Computed values

Q: What does r2SCAN+D3(BJ) give for RuB (space group P-6m2)?
A: The density of states within about 0.4 eV of the Fermi energy is 0.279 states/eV per atom.

Task: estimate the optB88-vdW result for L12 TiPt3 (space group Pm-3m).
Answer: density of states within about 0.4 eV of the Fermi energy 0.818 states/eV per atom

Q: What does rev-vdW-DF2 give for N_C (site 5 of 7) in titanium tantalum niobium carbide (Ti3TaNb3C7) (space group R3m) (dopant: N, 14.3%)?
A: The density of states within about 0.4 eV of the Fermi energy is 0.334 states/eV per atom.

Task: estimate the r²SCAN result for lanthanum manganese ruthenium antimonide (La3MnRu5Sb6) (space group Cmm2) (close dopant pair).
Answer: density of states within about 0.4 eV of the Fermi energy 0.593 states/eV per atom, spin polarization around the Fermi energy -13.03 %, total spin moment per cell 7.27 Bohr magnetons and largest local spin magnetic moment μ_spin 3.770 Bohr magnetons

Q: What does WC give for CNTa4 (space group C2/m)?
A: The density of states within about 0.4 eV of the Fermi energy is 0.367 states/eV per atom.

Task: estimate the vdW-DF2 result for Al4CuNiPt4Ru6 (space group I4/mmm).
Answer: density of states within about 0.4 eV of the Fermi energy 0.914 states/eV per atom

Q: What does HSE give for Mg substituting for Ti in TiRh7 (space group Fm-3m) (1 in 4)?
A: The density of states within about 0.4 eV of the Fermi energy is 0.718 states/eV per atom.

Q: What does WC give for Li_Ga in titanium gallium arsenide (Ti6Ga2As) (space group P-62m) (dopant: Li, 25%)?
A: The density of states within about 0.4 eV of the Fermi energy is 1.069 states/eV per atom.